Computed values

At the r2SCAN+rVV10 level, monoclinic (P21/c) HfO2 with Gd on 6.25% of the cation sites, Sc on 6.25% of the cation sites and compensating vacancies on 3.12% of the O sites (stress-free, one quasi-random Hf28Gd2Sc2O62 cell) shows a Bader charge of Gd (average) of 2.21 e, a Bader charge of Hf (average) of 2.72 e, a Bader charge of Sc (average) of 2.11 e and a Bader charge of O (average) of -1.37 e.
At the rev-vdW-DF2 level, the reaction Al(EtCp)(CH3)2* → Al(CH3)2* + (EtCp)* on Al/Co-terminated CoAl(110) (remark: this method missed its lab check; only an estimate, as no saddle converged) shows an intrinsic activation energy of the surface step, from the adsorbed reactant of 0.26 eV and an ETS − E(gas-phase reactant) of -2.42 eV.
According to CCSD(T)//ωB97X-D3(BJ), the homogeneous gas-phase silylation step Si(OCH3)4 + Si2H6 → CH3OSi(OCH3)(SiH3)OCH3 + SiH3OCH3 (remark: not checked against measurements) has an enthalpy of reaction at 298 K of 47.4 kJ mol⁻¹.
At the transition-state theory on r2SCAN+rVV10 level, the reaction MoCl5 → MoCl4* + Cl* at a full inhibitor layer of C6H6 (bound by C6H6 → C6H5* + ½ H2; 2.6 per nm²), less one molecule per cell, on bare Mo(110) surface (1.54 nm² supercell, gas pressure 10 Pa) (remark: not checked against measurements; no saddle was found; the products lie above the transition state; with estimated vibrations) shows a log₁₀ of the forward reaction rate per surface site (s⁻¹) at 400 °C, back reaction ignored of 4.1.
At the r2SCAN level, Co at an interstitial site (Co_i) in 4H-SiC shows a minimum Co–C interatomic distance in charge state +3 of 2.10 Å, a minimum Co–C interatomic distance in charge state +2 of 2.10 Å, a minimum Co–C interatomic distance in charge state +1 of 2.11 Å and a minimum Co–C interatomic distance in charge state -1 of 2.00 Å.
According to HSE06+rVV10 on r2SCAN+rVV10 geometries, one Rh atom on an ideal, vacancy-free GaS ML membrane (freestanding) (remark: not checked against measurements; may not be converged; a trap on the path costs more to leave) has a barrier to cross the sheet from its landing position of 0.34 eV.
According to r2SCAN+rVV10 on rescaled rev-vdW-DF2 geometries, Sc-terminated ScSi(010) with one Si atom 2.1 Å below the surface replaced by O (axes c < a < b, O relaxes off the site) (remark: the same calculation in rev-vdW-DF2 missed its lab check on pure metals) has a substitution energy ΔE_sub (O reservoir: H2O gas minus H2, Si reservoir: solid Si) of -0.15 eV and an energy of segregation from the corresponding site 5.4 Å deep to this site (negative if favorable) of -0.21 eV.
According to ωB97M-V//ωB97X-D3(BJ), the gas-phase dissociative ionization e⁻ + SnH(OMe)3 → Sn(OMe)3 + H⁺ + 2 e⁻ (remark: not checked against measurements) has a thermochemical threshold at 0 K of 16.44 eV.
According to LDA on r2SCAN geometries, the intrinsic stacking fault on (111) in AlAs (space group F-43m, cubic) (biaxially compressed by 2% in the plane) has an electron potential energy discontinuity at the fault, positive if higher on the cation-face side of 0.031 eV.
According to transition-state theory on rev-vdW-DF2//r2SCAN+rVV10, the reaction [C6H15O3Si]* + Hf(OtBu)4 → OtBu* + [C6H15O3Si]Hf(OtBu)3* (Hf(OtBu)4 = tetrakis(tert-butoxo)hafnium) at a full inhibitor layer of trimethoxy(propyl)silane (bound by Si(nPr)(OMe)3 → SiC6H15O3* + ½ H2; 1.9 per nm²) on bare Ru(0001) surface (1.57 nm² supercell, gas pressure 10 Pa) (remark: not checked against measurements; a structure isn't fully relaxed; from a constrained structure, not a true saddle; with estimated vibrations) has a log10 of the rate constant from the adsorbed state in s⁻¹ at 250 °C of -17.4.
According to r2SCAN, one impact of a neutral 25 eV Cl atom on bare W(110) surface (incident along the normal, on a line that passes 0.87 Å from W at the top and 0.84 Å from W 2.1 Å below the top, slab at 0 K, at the moment of the greatest force on the projectile) (remark: not checked against measurements; one trajectory, not a mean) has a system potential energy measured from that of the unperturbed target and the free projectile of 13.37 eV.
At the r2SCAN+rVV10 level, the band of the skeletal bend at C bonded to three C and Hf (mixed with the C-C stretch of CH3 bonded to C; 4 modes per cell) at the reacting site after the step O-H* + Hf(MeCp)2Me(OMe) → O-Hf(MeCp)2(OMe)* + CH4 on hydroxylated (101) face of α-cristobalite SiO2 with 4.9 OH nm⁻² present as single silanols (1.6 nm² surface cell) (remark: the product may have lower forms) shows a participation of the named motion in the band of 48 %.